First-principles data

r2SCAN+rVV10 gives WF6 adsorbed on a-SiO$_{2}$ (4.1 OH/nm²) (1.45 nm² cell) (remark: one patch of a glass that a learned potential made; the slab has a lower form) a change in the cell's dipole moment on adsorption (positive if its positive end points outward) of 0.03 e Å, a ZPE correction to the adsorption energy of 0.02 eV and a ΔS$_{ads}$^harm at 250 °C, 1 bar of -148 J/(mol K).
r2SCAN+rVV10 gives H2O adsorbed on a full inhibitor layer of (dimethylamino)trimethylsilane (bound by SiMe3(NMe2) + H* → SiC3H9* + C2H7N; 2.0 per nm²) on beta-Si$_{3}$N$_{4}$ (0001) with 6.0 OH and 6.0 NH groups per nm² (1.50 nm² cell) (remark: the slab has a lower form) a change in the cell's dipole moment on adsorption (positive if its positive end points outward) of 0.00 e Å, a ZPE correction to the adsorption energy of 0.10 eV and a ΔS$_{ads}$^harm at 250 °C, 1 bar of -140 J/(mol K).